Computed values

Sc4Os3Ru3Co2 [R-3m], 1 + 1 superlattice | PBEsol | DOS near E_F (about ±0.4 eV) 0.981 states/eV per atom | spin polarization ratio near the Fermi energy -14.80 % | maximum atom-resolved spin moment 0.535 μ_B
Co2Cu3Pd3 [Pmmm], 1 + 1 superlattice | r2SCAN | magnetic moment per atom 0.58 μB/atom
TiN | v2-sregTM | DOS near E_F (about ±0.4 eV) 0.421 states/eV per atom
ordered TiPdSi0.5Ge0.5 [P21/m], 2 + 2 superlattice | PBEsol (remark: doubtful: the average over energy may be far from the value at the Fermi level itself, and can even change the other way) | DOS near E_F (about ±0.4 eV) 0.460 states/eV per atom
TaMnNi2 [I4/mmm] | WC (remark: doubtful: it includes the strain energy of another functional's geometry) | enthalpy of formation -0.21 eV per atom
ordered Hf0.5Ti0.5CoB3 [Amm2], 1 + 1 superlattice | LDA | DOS near E_F (about ±0.4 eV) 0.278 states/eV per atom
ordered MgZr0.5Ti0.5O3 [R3], 2 + 2 superlattice | r2SCAN | mass density 4.354 g/cm^3 | average distance from each atom to its closest neighbor 1.968 Å | cell length a 5.175 Å | lattice parameter c 28.00 Å | Ti–neighbour distance averaged over the 3 closest atoms 1.886 Å | Zr–neighbour distance averaged over the 3 closest atoms 2.012 Å
Co2Cu [I4/mmm] | SevenNet-0 (machine-learned potential) (remark: doubtful: it relaxed to a cell whose proportions differ from the given one's by over 8%) | bulk elastic modulus 235 GPa